DFT results

Calculations on Ta6RuRh5 (Immm) with DFT (r2SCAN) yield a ΔEf of -0.46 eV atom⁻¹.
Calculations on MgZrNiZn (F-43m) with DFT (r2SCAN) yield a ΔEf of -0.29 eV atom⁻¹.
With r2SCAN+rVV10, we obtain for Na2LiBi (P63/mmc) a ΔEf of -0.55 eV atom⁻¹.
Calculations on MnP2O7 (P21/c) with r2SCAN+U yield a ΔEf of -2.25 eV atom⁻¹.
With DFT (r2SCAN), we obtain for Sc3AlC4 (Immm) a ΔEf of -0.57 eV atom⁻¹.
Calculations on MnIBr2 (Cm) with r2SCAN+U+rVV10 yield a ΔEf of -0.76 eV atom⁻¹.
Calculations on ZrPdAuIn (F-43m) with DFT (r2SCAN) yield a ΔEf of -0.65 eV atom⁻¹.
Calculations on CaSc2Te4 (Imma) with r2SCAN+rVV10 yield a ΔEf of -1.55 eV atom⁻¹.
With r2SCAN+rVV10, we obtain for InICl2 (P-1) a ΔEf of -1.17 eV atom⁻¹.
Calculations on K6InSn2 (R-3m) with DFT (r2SCAN) yield a ΔEf of -0.22 eV atom⁻¹.
Calculations on Ce3BiO4 (P4/mmm) with r2SCAN+U yield a ΔEf of -3.30 eV atom⁻¹.
Calculations on Fr2TiF6 (P-3m1) with r2SCAN+U yield a ΔEf of -3.49 eV atom⁻¹.